DFT results

I4$_{1}$/amd HfSiO$_{4}$(101) with a Pm$\bar{3}$m AuZn(110) overlayer by r2SCAN+rVV10 with HSE06 band edges (remark: this method failed a lab check: a barrier's change between two metals on one substrate) => n-type barrier height 3.51 eV, p-type barrier height 3.78 eV
Pm-3m Ni3Ge(100) on Pm-3m LaAlO3(100) by r2SCAN+rVV10 with HSE06 band edges (remark: this method failed a lab check: a barrier's change between two metals on one substrate) => n-type barrier height 1.57 eV, p-type barrier height 3.30 eV
F$\bar{4}$3m ZnSe(110) with a P6$_{3}$/mmc Zr(0001) overlayer by r2SCAN+rVV10 with HSE06 band edges (remark: this method failed a lab check: a barrier's change between two metals on one substrate) => n-type barrier height 0.212 eV, p-type barrier height 2.13 eV
Pm-3m MgAu(110) on R-3c InF3(10-14), fit 4 by r2SCAN+rVV10 with HSE06 band edges (remark: this method failed a lab check: a barrier's change between two metals on one substrate) => n-type barrier height 0.495 eV, p-type barrier height 5.94 eV
Rh(111) on PbF2(111) (fluorite structure) by r2SCAN+rVV10 with HSE06 band edges => n-type barrier height 2.70 eV
Cmcm V2B3(111) on P-3m1 SnSe2(0001) by r2SCAN+rVV10 with HSE06 band edges (remark: this method failed a lab check: a barrier's change between two metals on one substrate) => n-type barrier height 0.168 eV, p-type barrier height 1.10 eV
HfSi in contact with SiGe(110) by r2SCAN with HSE06 band edges => n-type barrier height 0.625 eV, p-type barrier height 0.410 eV
monolayer phosphorene on TiS2 by r2SCAN+rVV10 with HSE06 band edges (remark: this method failed a lab check: a barrier's change between two contacts, against spectra) => n-type barrier height 1.30 eV, p-type barrier height 0.222 eV
Fm-3m ZrN(100) on Imma Ca3GeO(121) by r2SCAN+rVV10 with HSE06 band edges (remark: this method failed a lab check: a barrier's change between two metals on one substrate) => n-type barrier height 0.780 eV, p-type barrier height -0.170 eV
Fm$\bar{3}$m NiO(100) with a Pm$\bar{3}$m FeCo(110) overlayer by r2SCAN+rVV10 with HSE06 band edges (remark: this method failed a lab check: a barrier's change between two metals on one substrate) => n-type barrier height 2.53 eV, p-type barrier height 2.10 eV
monolayer MoS2 on TiN(100) by r2SCAN+rVV10 with HSE06 band edges (remark: this method failed a lab check: a barrier's change between two contacts, against spectra) => n-type barrier height 0.134 eV, p-type barrier height 1.94 eV
R3m ZrCl$_{2}$(0001) with a Pm$\bar{3}$m CuAu$_{3}$(111) overlayer by r2SCAN+rVV10 with HSE06 band edges (remark: this method failed a lab check: a barrier's change between two metals on one substrate) => n-type barrier height 1.14 eV, p-type barrier height 0.228 eV
Fm-3m TiN(100) on P-421m BaS3(001) by r2SCAN+rVV10 with HSE06 band edges (remark: this method failed a lab check: a barrier's change between two metals on one substrate) => n-type barrier height 0.342 eV, p-type barrier height 2.11 eV
ZrGe on Si(110) by r2SCAN with HSE06 band edges => n-type barrier height 0.453 eV, p-type barrier height 0.666 eV
Sb(0001) in contact with LiF(001) by r2SCAN+rVV10 with HSE06 band edges => n-type barrier height 6.86 eV
Fd$\bar{3}$m Si(110) with a Fm$\bar{3}$m DyH$_{2}$(111) overlayer, fit 2 by r2SCAN+rVV10 with HSE06 band edges (remark: this method failed a lab check: a barrier's change between two metals on one substrate; 4f levels left out) => n-type barrier height 0.749 eV, p-type barrier height 0.367 eV
Fm$\bar{3}$m CaF$_{2}$(111) with a P6$_{3}$/mmc Ti(0001) overlayer by r2SCAN+rVV10 with HSE06 band edges (remark: this method failed a lab check: a barrier's change between two metals on one substrate) => n-type barrier height 2.14 eV, p-type barrier height 7.36 eV
P6/mmm NdGa2(0001) on Cmc21 Ag2GeS3(100) by r2SCAN+rVV10 with HSE06 band edges (remark: this method failed a lab check: a barrier's change between two metals on one substrate; 4f levels left out) => n-type barrier height -0.319 eV, p-type barrier height 1.94 eV
R$\bar{3}$c GaBO$_{3}$(10$\bar{1}$4) with a P6$_{3}$/mmc Re(10$\bar{1}$0) overlayer by r2SCAN+rVV10 with HSE06 band edges (remark: this method failed a lab check: a barrier's change between two metals on one substrate) => n-type barrier height 1.91 eV, p-type barrier height 4.40 eV
C2/m MgV$_{2}$O$_{6}$(201) with a Fd$\bar{3}$m LaMg$_{2}$(111) overlayer by r2SCAN+rVV10 with HSE06 band edges (remark: this method failed a lab check: a barrier's change between two metals on one substrate) => n-type barrier height 0.411 eV, p-type barrier height 3.57 eV
Fm$\bar{3}$m CrN(100) with a P6$_{3}$/mmc C(0001) overlayer by r2SCAN+rVV10 with HSE06 band edges (remark: this method failed a lab check: a barrier's change between two metals on one substrate) => n-type barrier height 0.443 eV, p-type barrier height 1.18 eV
P3$_{1}$21 GaPO$_{4}$(0001) with a Fm$\bar{3}$m Ag(111) overlayer by r2SCAN+rVV10 with HSE06 band edges (remark: this method failed a lab check: a barrier's change between two metals on one substrate) => n-type barrier height 2.87 eV, p-type barrier height 3.84 eV
Pa$\bar{3}$ RuTe$_{2}$(111) with a Fd$\bar{3}$m YNi$_{2}$(111) overlayer by r2SCAN+rVV10 with HSE06 band edges (remark: this method failed a lab check: a barrier's change between two metals on one substrate) => n-type barrier height -0.240 eV, p-type barrier height 0.941 eV
Fddd Ag$_{2}$SO$_{4}$(001) with a P6$_{2}$22 NbGe$_{2}$(0001) overlayer by r2SCAN+rVV10 with HSE06 band edges (remark: this method failed a lab check: a barrier's change between two metals on one substrate) => n-type barrier height 1.14 eV, p-type barrier height 2.02 eV
C2/c SrSiO$_{3}$(100) with an Imm2 Cu$_{2}$GeTe$_{3}$(010) overlayer, fit 2 by r2SCAN+rVV10 with HSE06 band edges (remark: this method failed a lab check: a barrier's change between two metals on one substrate) => n-type barrier height 3.14 eV, p-type barrier height 3.32 eV
Fd$\bar{3}$m Ge(100) with a P4$_{2}$/mnm V$_{8}$N(100) overlayer by r2SCAN+rVV10 with HSE06 band edges (remark: this method failed a lab check: a barrier's change between two metals on one substrate) => n-type barrier height 0.612 eV, p-type barrier height 0.0585 eV
Ni$_{2}$Si in contact with Ga$_{2}$AsP(110) by r2SCAN with HSE06 band edges (remark: this method failed a lab check: a barrier's change between two contacts on one III–V crystal; this method failed a lab check: a barrier's change between two nitrides or other such compounds on Si or Ge) => n-type barrier height 0.982 eV, p-type barrier height 0.825 eV
P$\bar{4}$m2 InGaP$_{2}$(112) [zincblende (110)] with a Pm$\bar{3}$m SrTl(110) overlayer, fit 2 by r2SCAN+rVV10 with HSE06 band edges (remark: this method failed a lab check: a barrier's change between two metals on one substrate) => n-type barrier height 0.830 eV, p-type barrier height 0.950 eV
F$\bar{4}$3m CdS(110) with a P6$_{3}$/mmc La(0001) overlayer by r2SCAN+rVV10 with HSE06 band edges (remark: this method failed a lab check: a barrier's change between two metals on one substrate) => n-type barrier height -0.0451 eV, p-type barrier height 2.16 eV
I$\bar{4}$ BAsO$_{4}$(100) with a P4$_{2}$/mnm MoO$_{2}$(001) overlayer by r2SCAN+rVV10 with HSE06 band edges (remark: this method failed a lab check: a barrier's change between two metals on one substrate) => n-type barrier height 2.65 eV, p-type barrier height 4.10 eV
Pm-3m YAg(110) on P63/mmc InSe(0001) by r2SCAN+rVV10 with HSE06 band edges (remark: this method failed a lab check: a barrier's change between two metals on one substrate) => n-type barrier height 0.841 eV, p-type barrier height 0.280 eV
W(110) in contact with Al$_{2}$SiO$_{5}$(101) by r2SCAN+rVV10 with HSE06 band edges => n-type barrier height 2.77 eV